DFT results

## Fr2MoCuI6 (Fm-3m), at 1 GPa
PBEsol+SOC results
remark: not the ground state
magnetic moment: 0.30 μB per atom

## FeAl (Pm-3m)
HSEsol results
magnetic moment: 0.43 μB per atom

## ScCo2Pb (Fm-3m)
r2SCAN+SOC results
magnetic moment: 0.34 μB per atom

## Co2NiAl (P4/mmm), at 6 GPa
PBEsol results
magnetic moment: 0.68 μB per atom

## Ti4WCu3 (P4/mmm)
LDA results
magnetic moment: 0.16 μB per atom

## Sr2RuBO6 (Fm-3m)
BLYP+SOC results
remark: not the ground state
magnetic moment: 0.18 μB per atom

## Pt5Ni (P4/mmm)
r2SCAN+SOC results
remark: doubtful
magnetic moment: 0.34 μB per atom

## Sr2CoZnO2Se2 (P3m1), -1.5% uniaxial strain along [11-20]
BLYP results
remark: not the ground state
magnetic moment: 0.38 μB per atom